DFT results

Cu2O (Pn-3m); DFT-PBE; mass per unit volume: 5.98 g/cm^3; formation energy ΔE$_{cp}$ relative to the most competing phases: -13 meV/atom; cohesive energy: 3.78 eV per atom [experiment: density = 6 g/cm³ (cubic, 298 K), cohesive energy = 1094.4 kJ/mol (298.15 K, atomisation enthalpy at 298 K)]
AgNO3 (Pnma); DFT-r2SCAN; mass per unit volume: 4.37 g/cm^3; formation energy ΔE$_{cp}$ relative to the most competing phases: 38 meV/atom; cohesive energy: 3.50 eV per atom [experiment: AgNO3 (Pbca): density = 4.4 g/cm³ (298 K)]
tetragonal ThPtGe (I4$_{1}$md), spin-restricted; DFT-r2SCAN; mass per unit volume: 12.51 g/cm^3; cohesive energy: 6.34 eV per atom; total density of states (TDOS) at E$_{F}$: 0.671 per eV per atom
trigonal Ta$_{3}$CN (P3m1); DFT-r2SCAN; mass per unit volume: 15.03 g/cm^3; cohesive energy: 8.09 eV per atom; total density of states (TDOS) at E$_{F}$: 0.138 per eV per atom
trigonal LaPd$_{2}$O$_{6}$ (P$\bar{3}$1m); DFT-r2SCAN; mass per unit volume: 6.17 g/cm^3; formation energy ΔE$_{cp}$ relative to the most competing phases: 63 meV/atom; cohesive energy: 4.56 eV per atom; total density of states (TDOS) at E$_{F}$: 0.55 per eV per atom
tetragonal Pd$_{2}$SBr$_{2}$ (I4$_{1}$/amd); r2SCAN+rVV10; mass per unit volume: 4.70 g/cm^3; formation energy ΔE$_{cp}$ relative to the most competing phases: 62 meV/atom; cohesive energy: 3.35 eV per atom
TlCuTiTe3 (P21/m); r2SCAN+rVV10; mass per unit volume: 7.16 g/cm^3; formation energy ΔE$_{cp}$ relative to the most competing phases: -12 meV/atom; cohesive energy: 3.70 eV per atom
monoclinic InAl$_{3}$Te$_{6}$ (Cm); DFT-r2SCAN; mass per unit volume: 4.12 g/cm^3; cohesive energy: 3.19 eV per atom
tetragonal Ta$_{5}$AlGe$_{2}$ (I4/mcm); DFT-PBE; mass per unit volume: 13.26 g/cm^3; formation energy ΔE$_{cp}$ relative to the most competing phases: -13 meV/atom; cohesive energy: 6.78 eV per atom; total density of states (TDOS) at E$_{F}$: 0.70 per eV per atom
triclinic AlSb$_{2}$S$_{2}$Br$_{5}$ (P$\bar{1}$); r2SCAN+D4; mass per unit volume: 3.65 g/cm^3; formation energy ΔE$_{cp}$ relative to the most competing phases: 34 meV/atom
tetragonal LiFeP (P4/nmm); DFT-PBE; mass per unit volume: 3.90 g/cm^3; formation energy ΔE$_{cp}$ relative to the most competing phases: -46 meV/atom; cohesive energy: 4.01 eV per atom; total density of states (TDOS) at E$_{F}$: 0.41 per eV per atom
hexagonal SrLa$_{2}$O$_{3}$(O$_{2}$) (P6$_{3}$/mmc); DFT-r2SCAN; mass per unit volume: 5.67 g/cm^3; formation energy ΔE$_{cp}$ relative to the most competing phases: 111 meV/atom; cohesive energy: 5.97 eV per atom
triclinic Sb$_{5}$As$_{3}$O$_{12}$ (P1); DFT-PBE; mass per unit volume: 4.21 g/cm^3; formation energy ΔE$_{cp}$ relative to the most competing phases: 6 meV/atom; cohesive energy: 4.25 eV per atom
rhombohedral K$_{3}$Au$_{3}$Sb$_{2}$ (R$\bar{3}$m); DFT-r2SCAN; mass per unit volume: 6.46 g/cm^3; cohesive energy: 2.79 eV per atom
rhombohedral Ba$_{2}$SrMoO$_{6}$ (R$\bar{3}$); DFT-r2SCAN; mass per unit volume: 5.84 g/cm^3; cohesive energy: 5.72 eV per atom
orthorhombic Zr$_{4}$Zn$_{3}$Ga$_{11}$ (Pmmm); DFT-PBE; mass per unit volume: 7.00 g/cm^3; formation energy ΔE$_{cp}$ relative to the most competing phases: 21 meV/atom; cohesive energy: 3.58 eV per atom; total density of states (TDOS) at E$_{F}$: 0.31 per eV per atom
beta-Er$_{2}$Si$_{2}$O$_{7}$; DFT-r2SCAN; mass per unit volume: 5.97 g/cm^3; formation energy ΔE$_{cp}$ relative to the most competing phases: -25 meV/atom [experiment: density = 5.81 g/cm³ (type C (monoclinic), powder, X-ray density)]
monoclinic SnI$_{4}$ (P2/c); r2SCAN+rVV10; mass per unit volume: 5.18 g/cm^3; cohesive energy: 2.18 eV per atom [experiment: SnI4 (Pa-3): cohesive energy = 1.91 eV per atom (heats of formation); SnI4 (cubic, Pa-3): density = 4.47 g/cm³ (293 K)]
TlAlI4 (P21); DFT-PBE; mass per unit volume: 3.87 g/cm^3; formation energy ΔE$_{cp}$ relative to the most competing phases: -53 meV/atom; cohesive energy: 2.51 eV per atom
monoclinic KLaBiFeO$_{6}$ (C2/c); r2SCAN+U; mass per unit volume: 6.72 g/cm^3; formation energy ΔE$_{cp}$ relative to the most competing phases: 39 meV/atom
orthorhombic Cs$_{3}$AuSn$_{4}$ (Pmmn); DFT-r2SCAN; mass per unit volume: 5.06 g/cm^3; formation energy ΔE$_{cp}$ relative to the most competing phases: -44 meV/atom; cohesive energy: 2.74 eV per atom
MnZrF6 (P63/mmc); r2SCAN+U; mass per unit volume: 3.09 g/cm^3; formation energy ΔE$_{cp}$ relative to the most competing phases: 49 meV/atom [experiment: MnZrF6 (phase not stated): density = 3.2 g/cm³ (directly measured density)]
monoclinic Sr$_{2}$Cu(PO$_{4}$)$_{2}$ (C2/m); DFT-r2SCAN; mass per unit volume: 3.85 g/cm^3; cohesive energy: 5.53 eV per atom
monoclinic K$_{2}$TcBr$_{6}$ (P2$_{1}$/c); r2SCAN+rVV10; mass per unit volume: 4.00 g/cm^3; formation energy ΔE$_{cp}$ relative to the most competing phases: -78 meV/atom; cohesive energy: 3.20 eV per atom